## monoclinic IGZO (space group #10), Al_{Ga}-H_{i} pair, Ga and Zn ordered in rows, charge +1, atom: O with 1 H at 0.97 Å, 1 Al at 1.86 Å and 2 Zn at 2.11 to 2.12 Å, 1.0 Å from the defect
HSE06 ΔSCF on r²SCAN geometries results
remark: such values missed their lab check
O 1s core-level shift relative to the same site in the perfect crystal: 2.41 eV
O 1s binding energy minus its site-averaged value in the defect-free lattice: 2.47 eV

## Os2Al3 (space group I4/mmm), averaged over orientations, single crystal with fully diffuse surfaces
RPBE + a Boltzmann size-effect model results
remark: not checked against measurements; its bulk resistivity comes from a calculation that missed its lab check
electrical resistivity as a 5 nm thin film at 295 K: 47.8 μΩ·cm
electrical resistivity as a 10 nm thin film at 295 K: 36.3 μΩ·cm
electrical resistivity as a 20 nm thin film at 295 K: 30.2 μΩ·cm
electrical resistivity as a 50 nm thin film at 295 K: 26.6 μΩ·cm

## amorphous mixed oxide of indium, gallium and zinc in the atomic proportions 3:1:2, O atom (bonded to 2 In, 1 Ga and 1 Zn at 1.88 to 2.25 Å), quenched, defect-free, sample ID 7
r2SCAN results
remark: such values missed their lab check; a learned potential made the glass
¹⁷O QCC (C_Q): 1.53 MHz
quadrupolar asymmetry parameter ηQ: 0.34

## gaseous SiCl(OMe)2, name: chlorodimethoxosilicon
B2GP-PLYP-D3(BJ)//ωB97X-D3(BJ) results
remark: not checked against measurements
ionization energy without geometry relaxation: 8.13 eV
AIE: 6.60 eV
vertical EA: 0.89 eV
adiabatic electron affinity: 1.95 eV
anion vertical electron detachment energy (VEDE): 2.91 eV

## pristine ruthenium (0001) substrate, Cl atom (in Cl3OW; bonded to W, and to Ru of the surface) of reacted WOCl4 (split into Cl3OW (on Ru) and Cl (on Ru)), adsorbate coverage of 0.99 per nm²
r²SCAN ΔSCF on r²SCAN+rVV10 geometries results
remark: not checked against measurements; other products may be lower
Cl 2p3/2 CLS vs. W-bonded Cl in gas-phase WOCl4 (WF of the adsorbate-free surface added): -1.87 eV
Cl 2p3/2 BE shift, initial-state part (adsorbate-free surface WF added, reference: Cl bonded to W in gas-phase WOCl4): 0.61 eV
final-state term of ΔBE(Cl 2p3/2) vs. Cl bonded to W in gas-phase WOCl4, after adding the work function Φ of the adsorbate-free surface: -2.48 eV

## gas-phase reaction Ni(EtCp)2 → Ni(EtCp) + EtCp
a collision-limit estimate on ωB97M(2)//PBE0-D3(BJ) results
remark: not checked against measurements
common logarithm of an upper bound on the high-pressure-limit rate constant in s⁻¹ at 200 °C: -20.2
common logarithm of an upper bound on the high-pressure-limit rate constant in s⁻¹ at 300 °C: -13.1
common logarithm of an upper bound on the high-pressure-limit rate constant in s⁻¹ at 400 °C: -8.1

## Si-O bond breaking by liquid water in a cluster model of HSQ (SiH2(OSiH3)-OSiH3), model with 3 extra explicit waters, reacting associatively in pure water
LC-ωPBE-D3(BJ)/SMD//B3LYP-D4 results
remark: this method missed its lab check; in ωB97M-V/SMD it lies below a neighboring minimum, so is no barrier from that side; the vibrations don't confirm a saddle
ΔG of TS1 for Si-O bond formation at 25 °C with respect to the separate reactants: 39.9 kJ/mol

## amorphous In-Ga-Zn oxide (In:Ga:Zn = 2:1:3), O atom (bonded to 2 In and 2 Zn at 2.01 to 2.49 Å), defect-free, quenched sample 1
HSE06 on r²SCAN geometries results
remark: such values missed their lab check; a learned potential made the glass
¹⁷O QCC (C_Q): -3.07 MHz

## orthorhombic lutetium monosilicide (space group #63), point defect Lu_{i}
r2SCAN results
remark: not checked against measurements; its lowest form is Lu on Si's site plus Si interstitial
saddle-point volume minus initial-state volume for a jump along b: 11.1 Å^3
attempt frequency for hops along the b axis (Vineyard theory): 13 THz
absolute value of the imaginary vibrational frequency of the transition state for the hop along b: 0.6 THz

## gas-phase dissociative ionization e⁻ + MgCp(NCO) → MgCp + NCO⁺ + 2 e⁻
B2GP-PLYP-D3(BJ)//ωB97X-D3(BJ) results
remark: not checked against measurements
thermochemical threshold Eth(0 K): 16.68 eV

## H2O2 adsorbed on Si0.5Ge0.5(100)-(2×1), with one Cl on each dimer atom, coverage 0.82 per nm², reacted: split into 2 × OH (on Si), 1 O-O bond opened
HSE06-D3//r²SCAN+rVV10 results
remark: not checked against measurements; one random arrangement of the alloy; other products may be lower
energy of reactive adsorption from the gas phase, negative for exothermic adsorption: -4.15 eV

## gaseous (di-sec-butylamino)silane (SiH3(NsBu2)), C atom (bonded to H, N and 2 C; one of 2 alike), isolated gas-phase molecule
r²SCAN ΔSCF on r²SCAN+rVV10 geometries results
C 1s ionization potential (IP, relative to vacuum, aligned to one experimental line): 291.15 eV
C 1s CLS relative to C coordinated to 4 H in an isolated CH4 molecule: 0.31 eV
C 1s binding-energy shift excluding final-state relaxation, relative to C coordinated to 4 H in gaseous CH4: 1.52 eV
final-state contribution to the C 1s core-level shift relative to C bonded to 4 H in gas-phase CH4: -1.21 eV

## glassy AlOF, reaction Al(Me2amd)2* + F* + H(Me2amd)(g) → Al(Me2amd)3* + HF(g) (Me2amd = N,N'-dimethylacetamidinate) at a top Al atom (originally bonded to 4 F and 2 O), rebuilt surface, 1.39 nm² simulation cell
ωB97M-V//r²SCAN+rVV10 results
remark: not checked against measurements; a state may be metastable; one site of one small amorphous model
ΔE_rxn for the ligand-uptake step: 1.54 eV

## clean Ge(100)-p(2×2) with buckled dimers, reaction Ge2H6 → GeH3* + GeH3*, surface cell area 1.28 nm², p = 10 Pa
transition-state theory on rev-vdW-DF2//r²SCAN+rVV10 results
remark: this method missed its lab check on sticking probabilities; a lower path may exist; with estimated vibrations
log10 of the surface reaction rate constant relative to the adsorbed state, k in s⁻¹, T = 250 °C: 5.7

## amorphous HfO2 with 6.7 OH/nm², reaction C5H9O2* + H* → tBuCOOH at a full inhibitor layer of pivalic acid (bound by tBuCOOH + OH* → C5H9O2* + H2O; 3.3 per nm²), supercell area of 1.19 nm²
HSE06-D3(BJ)//r²SCAN+rVV10 results
remark: r2SCAN+rVV10 missed its lab check on layers' densities and losses; from a constrained structure, not a true saddle; one patch of a glass that a learned potential made
energy barrier to reaction: 0.79 eV

## missing oxygen atom in amorphous In-Zn oxide with an In-to-Zn atomic ratio of 1:3, averaged across sites
HSE06 results
remark: a learned potential made the glass; not checked against measurements
lowest single-hop migration barrier of the vacancy in charge state +2: 0.57 eV

## silicon (space group #227), ordered alloy formed by replacing 1 out of every 16 Si atoms with Al, Si15Al (F-43m), uncharged cell, pure shear stress on (111) along [11-2], other stresses zero
r2SCAN results
d(Si–Al) of the most stretched bond at shear strain γ = 17.5%: 2.455 angstrom
d(Si–Al) of the most stretched bond at shear strain γ = 21%: 2.468 angstrom
d(Si–Al) of the most stretched bond at shear strain γ = 24.5%: 2.484 angstrom
d(Si–Al) of the most stretched bond at shear strain γ = 28%: 2.495 angstrom
d(Si–Al) of the most stretched bond at shear strain γ = 31.5%: 2.507 angstrom
d(Si–Al) of the most stretched bond at shear strain γ = 35%: 2.516 angstrom

## Ti(CH3NCH2)(N(CH3)2)3 adsorbed on Si-terminated C49-TiSi2(021) (axes a < c < b)
rev-vdW-DF2 results
remark: this method missed its lab check
formation energy ΔEf with respect to solid titanium and gaseous CH4, NH3 and H2: 3.80 eV

## clean NiAl(110) slab, I atom (in I3Ti; bonded to Ti, and to Ni of the surface) of reacted TiI4 (split into I3Ti (on Ni) and I (on Al and Ni)), adsorbate coverage of 1.08 per nm²
r²SCAN ΔSCF on r²SCAN+rVV10 geometries results
remark: not checked against measurements; other products may be lower
core-level I 3d5/2 binding-energy shift (relative to I bonded to Ti in gaseous titanium tetraiodide, after adding the adsorbate-free surface's work function): -1.56 eV
initial-state part of the I 3d5/2 shift (relative to I bonded to Ti in gaseous titanium tetraiodide, after adding the adsorbate-free surface's work function): 0.64 eV
final-state (screening) part of the I 3d5/2 shift (relative to I bonded to Ti in gaseous titanium tetraiodide, after adding the adsorbate-free surface's work function): -2.20 eV

## bare TiN(100), reaction SiMe3(NHSiMe3) → hmds* + H* (by N-H scission, with the H going to the surface's N; SiMe3(NHSiMe3) = hexamethyldisilazane), 1.16 nm² cell
rev-vdW-DF2//r²SCAN+rVV10 results
remark: not checked against measurements
reaction energy before product desorption, relative to the separated reactants: -0.08 eV

## amorphous mixed oxide of indium, gallium and zinc in the atomic proportions 4:2:3, O atom (bonded to 2 Ga and 1 Zn; 2.68 Å from the defect) at interstitial H (charge -1; as H on metal; nearest metals Ga at 1.8 Å, In at 1.8 Å, Zn at 2.5 Å, In at 2.8 Å and Ga at 2.8 Å)
r2SCAN results
remark: such values missed their lab check; a learned potential made the glass; usually not the lowest form at this charge
¹⁷O QCC (C_Q): 5.83 MHz
quadrupolar asymmetry parameter ηQ: 0.74

## interstitial H in amorphous In-Zn oxide (In:Zn = 5:1), charge -1, as a hydroxyl whose O is bonded to Zn at 2.25 Å, In at 2.25 Å, In at 2.40 Å, with the next O 2.26 Å from H
r2SCAN results
remark: a learned potential made the glass; this method's wavenumbers just missed their lab check
harmonic O–H stretch wavenumber: 3604 cm⁻¹
O-H bond length: 0.973 angstrom
Bader charge of H: 0.55 e

## gas-phase reaction AlF → Al + F
ωB97M(2)//PBE0-D3(BJ) results
remark: not checked against measurements
bond-breaking enthalpy at 298 K: 674.0 kJ/mol

## gas-phase dissociative ionization e⁻ + SiMeI2 → SiMeI⁺ + I + 2 e⁻
PBE0-D3(BJ)//ωB97X-D3(BJ) results
remark: not checked against measurements
thermochemical threshold Eth(0 K): 10.28 eV

## bare Co(0001), reaction C2H3O2* → C2H3O* + O* at a full inhibitor layer of acetic acid (bound by AcOH → C2H3O2* + ½ H2; 6.8 per nm²), 1.47 nm² cell
optB88-vdW//r²SCAN+rVV10 results
remark: r2SCAN+rVV10 missed its lab check on layers' densities and losses; other bonds change too; the products may lie far above their lowest places
reaction energy excluding product desorption: 1.02 eV

## wurtzite aluminum nitride (space group #186), vanadium-for-Al substitution, +2 charge state, excluding phonon scattering by free carriers, isotropic average
HSE06 (partly with r²SCAN force constants) + T-matrix and Boltzmann transport results
remark: the same calculation in r2SCAN missed its lab check on dopants that give free carriers; the defect's scattering is probably a little low
κL at 300 K with 1 × 10¹⁷ defects/cm³: 340 W m-1 K-1
lattice thermal conductivity (LTC) with 1 × 10^18 defects/cm^3 at T = 300 K: 337 W m-1 K-1
300 K lattice thermal conductivity at a defect density of 1E19 cm-3: 315 W m-1 K-1
lattice thermal conductivity (LTC) with 1 × 10^20 defects/cm^3 at T = 300 K: 212 W m-1 K-1
κ_lat(300 K) at a defect concentration of 1×10²¹ cm⁻³: 86.8 W m-1 K-1

## c-boron nitride, point defect Zr_{B}, +1 charge state, excluding phonon scattering by free carriers
PBEsol (partly with r²SCAN force constants) + T-matrix and Boltzmann transport results
remark: the same calculation in r2SCAN missed its lab check on dopants that give free carriers; the defect's scattering is probably a little low; from a small supercell, whose images affect the defect strongly
critical defect density nc for a 10% loss of lattice thermal conductivity (LTC) at 300 K: 2.4e+18 cm^-3
critical defect density nc for a 50% loss of lattice thermal conductivity (LTC) at 300 K: 4e+19 cm^-3

## gaseous BCl(PH3), name: chloro(phosphine)boron
B2GP-PLYP-D3(BJ)//ωB97X-D3(BJ) results
remark: a ground state's spin is unsure; the neutral has a lower form
E(triplet) − E(singlet): 0.26 eV

## thermal ALD of Mo on Mo(110) from Mo(CO)6, then O2, doses: 10 Pa for 2 s then 100 Pa for 10 s, with 5 s purges
a mean-field microkinetic model on rev-vdW-DF2 (worse than guessing on published processes) results
remark: this model missed its lab check; the model has no sink for the precursor's carbon, so any that stays limits growth; saturation is unsure, as dense layers rebuild the surface; unlimited, CVD-like growth from an endless supply of gas, with solid C favoured
net GPC (Mo, 400 °C): 120000 atoms/nm²

## clean (110) surface of tungsten, reaction Hf(NMe2)4 → C8H23HfN4* + H* (by C-H scission; Hf(NMe2)4 = tetrakis(dimethylamido)hafnium) at a full inhibitor layer of butanal (bound by butanal → C4H7O* + ½ H2; 4.0 per nm²), supercell area of 1.48 nm²
rev-vdW-DF2//r²SCAN+rVV10 results
remark: not checked against measurements; a product has no bond to the surface, and might desorb
reaction energy before product desorption, relative to the separated reactants: 0.08 eV

## polar orthorhombic (Pca21) HfO2 with Gd on 12.5% of the cation sites and compensating vacancies on 3.12% of the O sites, (111) film at -2% biaxial strain, one quasi-random Hf28Gd4O62 cell, single domain, axis 1 the long one and 3 along the polarization as counted from fluorite
LDA results
remark: not checked against measurements
piezoelectric modulus d33,f of a laterally clamped film along the surface normal: -1.99 pm/V

## bare m-WO3(001) surface, surface O atom (bonded to W; level with the surface's top heavy atom; one of 4 alike)
r²SCAN+rVV10 results
oxygen–tungsten bond length: 1.69 angstrom